First-principles data

Within PBEsol, Al1 Ni1 Yb1 (space group P-62m) is found to have a PBEsol E<sub>g</sub> of the non-f bands at the Hubbard-I valence of 0.0 eV.
Within PBEsol, B1 Ba1 Nd1 O4 (space group P-6m2) is found to have a PBEsol E<sub>g</sub> of the non-f bands at the Hubbard-I valence of 3.0 eV.